1. Si(110), with one H on each top Si atom, then modified (added H: 4.8 per nm²), recoil ejection of SiH3 from the surface, kick along the outward normal to the group SiH3 as a whole, which has 1 Si-Si bond to the surface and whose Si lies 0.97 Å below the highest atom, 1.25 nm² cell at 0 K, one trajectory after a recoil of 4.104 eV: r²SCAN molecular dynamics max. displacement in the slab as the SiH₃ group gets clear 0.43 Å